According to GGA-PBEsol, Hg2SeTe (space group P3m1) (+2.4% uniaxial strain along [11-20]) has a strain-induced change in total energy of 1.848 meV/atom and a uniaxial stress (tension positive) of 0.799 GPa.
According to MACE-MPA-0 (machine-learned potential), TiCrC2 (space group R-3m, #166) (under uniaxial strain of +1% in the [11-20] direction) has a strain-induced change in total energy of 0.987 meV/atom and a uniaxial stress (tension positive) of 3.544 GPa.
At the PET-MAD-S 1.6 (machine-learned potential) level, hexagonal lithium iodide (-1.5% isotropic strain within the (0001) plane) shows a strain-induced change in total energy of 0.781 meV/atom and an average in-plane stress (σ_xx + σ_yy)/2 (tensile > 0) of -0.251 GPa.
According to CHGNet 0.3.0+D3(BJ) (machine-learned potential), W3MoSe8 (space group Imm2) (-0.5% biaxial strain in the (001) plane) has a strain-induced change in total energy of 0.280 meV/atom and an average in-plane stress (σ_xx + σ_yy)/2 (tensile > 0) of -0.487 GPa.
At the GFN1-xTB (tight binding) level, cubic indium monophosphide (space group F-43m, #216) (-1% isotropic strain within the (001) plane) shows a strain-induced change in total energy of 1.301 meV/atom and an average in-plane stress (σ_xx + σ_yy)/2 (tensile > 0) of -0.789 GPa.
According to GGA-PBE, ScInN2 (space group P-3m1) (+1.2% uniaxial strain along [0001]) has a strain-induced change in total energy of 1.698 meV/atom and a uniaxial stress (tension positive) of 3.880 GPa.
At the MACE-MPA-0 (machine-learned potential) level, MnAl2Te4 (space group I-42m, #121) (+3.6% shear deformation between [001] and [100]) shows a strain-induced change in total energy of 2.515 meV/atom and a stress in shear of 0.692 GPa.
At the GGA-PBE level, CuGa2Al3O8 (space group Cm, #8) (+3.38% shear deformation between [001] and [010]) shows a strain-induced change in total energy of 2.547 meV/atom and a stress in shear of 2.170 GPa.
According to PET-OMat-S (machine-learned potential), TiCoSi (space group P-62m) (-0.75% uniaxial strain along [0001]) has a strain-induced change in total energy of 0.371 meV/atom and a uniaxial stress (tension positive) of -1.211 GPa.
At the rev-vdW-DF2 level, a sheet of GeSb2Se4 (-0.75% biaxial strain in its plane) shows a strain-induced change in total energy of 0.900 meV/atom and a mean in-plane stress (σ_xx + σ_yy)/2 (negative in compression) of -0.952 N/m.
At the rigid-ion Morse (force field) level, Zn2SnGeO6 (space group R3, #146) (+0.75% isotropic strain within the (10-10) plane) shows a strain-induced change in total energy of 1.413 meV/atom and an average in-plane stress (σ_xx + σ_yy)/2 (tensile > 0) of 2.920 GPa.
According to LDA, a sheet of Bi3SbTe6 (+1.6% biaxial strain in its plane) has a strain-induced change in total energy of 4.034 meV/atom and a mean in-plane stress (σ_xx + σ_yy)/2 (negative in compression) of 1.208 N/m.
At the r²SCAN+D3(BJ) level, SnSSe (space group P3m1, #156) (-2.4% isotropic strain within the (0001) plane) shows a strain-induced change in total energy of 14.03 meV/atom and an average in-plane stress (σ_xx + σ_yy)/2 (tensile > 0) of -3.913 GPa.
According to GGA-PBE, Ge2Si3 (space group R3m, #160) (+1.2% isotropic strain within the (0001) plane) has a strain-induced change in total energy of 3.643 meV/atom and an average in-plane stress (σ_xx + σ_yy)/2 (tensile > 0) of 2.174 GPa.
At the GFN1-xTB (tight binding) level, HfTi2V3N6 (space group C2/m, #12) (under uniaxial strain of -1% in the [001] direction) (remark: doubtful: it relaxed to a cell whose proportions differ from the given one's by over 8%) shows a strain-induced change in total energy of 0.526 meV/atom and a uniaxial stress (tension positive) of -2.706 GPa.
At the PET-OMAD-S (machine-learned potential) level, In2Al5 (space group C2/m, #12) (-0.5% isotropic strain within the (100) plane) shows a strain-induced change in total energy of 0.189 meV/atom and an average in-plane stress (σ_xx + σ_yy)/2 (tensile > 0) of -0.327 GPa.